Calculated properties

| Crystal | Symmetry | Case | Method | Result |
|---|---|---|---|---|
| Ba₂CoGa | R3m | at the lattice parameters of Ba₂PtGa | PBEsol+DMFT | largest lasting moment of a d shell in the paramagnet 0.534 μB; largest instantaneous moment of a d shell 1.490 μB; mass enhancement of the quasiparticles 1.434 |
| ZrTiSi₂ | Pmn2₁ | - | PBEsol+DMFT | largest lasting moment of a d shell in the paramagnet 0.039 μB; largest instantaneous moment of a d shell 1.631 μB; mass enhancement of the quasiparticles 1.079 |
| KRhTe₂ | P3̄m1 | - | PBEsol+DMFT | largest lasting moment of a d shell in the paramagnet 0.027 μB; largest instantaneous moment of a d shell 1.132 μB |
| Al4NiZn3 | P4/mmm | - | PBEsol+DMFT | largest lasting moment of a d shell in the paramagnet 0.036 μB; largest instantaneous moment of a d shell 0.909 μB; mass enhancement of the quasiparticles 1.032 |
| ZrV₂O | Cmmm | - | PBEsol+DMFT | largest lasting moment of a d shell in the paramagnet 0.428 μB; largest instantaneous moment of a d shell 1.924 μB; mass enhancement of the quasiparticles 1.410 |
| MnHgCl₂ | C2/m | biaxially strained by +0.8% in the (010) plane | PBEsol+DMFT | largest lasting moment of a d shell in the paramagnet 4.856 μB; largest instantaneous moment of a d shell 4.870 μB |
| SrCaTi₂N₄ | P4mm | - | PBEsol+DMFT | largest lasting moment of a d shell in the paramagnet 0.051 μB; largest instantaneous moment of a d shell 1.357 μB |
| AgNiP | F4̄3m | - | PBEsol+DMFT | largest lasting moment of a d shell in the paramagnet 0.121 μB; largest instantaneous moment of a d shell 1.011 μB; mass enhancement of the quasiparticles 1.422 |
| Li₂PdF₃Br | Amm2 | - | PBEsol+DMFT | largest lasting moment of a d shell in the paramagnet 0.774 μB; largest instantaneous moment of a d shell 1.108 μB; mass enhancement of the quasiparticles 3.004 |
| La₂Pd₂PAsO₂ | P4mm | - | PBEsol+DMFT | largest lasting moment of a d shell in the paramagnet 0.021 μB; largest instantaneous moment of a d shell 0.742 μB; mass enhancement of the quasiparticles 1.012 |
| PdPt7Si4 | I-42m | - | PBEsol+DMFT | largest lasting moment of a d shell in the paramagnet 0.021 μB; largest instantaneous moment of a d shell 0.747 μB; mass enhancement of the quasiparticles 1.003 |
| MnFe₃Au₂C₂ | Pm | - | PBEsol+DMFT | largest lasting moment of a d shell in the paramagnet 2.467 μB; largest instantaneous moment of a d shell 2.920 μB |
| Rh2InSn3 | Fmm2 | - | PBEsol+DMFT | largest lasting moment of a d shell in the paramagnet 0.043 μB; largest instantaneous moment of a d shell 1.155 μB; mass enhancement of the quasiparticles 1.053 |
| CoCuAl₂ | Imm2 | - | PBEsol+DMFT | largest lasting moment of a d shell in the paramagnet 0.176 μB; largest instantaneous moment of a d shell 1.337 μB; mass enhancement of the quasiparticles 1.322 |
| Ta₂CuRuNi₂Ga₂ | C222 | at the lattice parameters of V₂CuRuNi₂Ga₂ | PBEsol+DMFT | largest lasting moment of a d shell in the paramagnet 0.077 μB; largest instantaneous moment of a d shell 1.449 μB; mass enhancement of the quasiparticles 1.124 |
| TiZrS₃Se | Cm | - | PBEsol+DMFT | largest lasting moment of a d shell in the paramagnet 0.000 μB; largest instantaneous moment of a d shell 1.442 μB |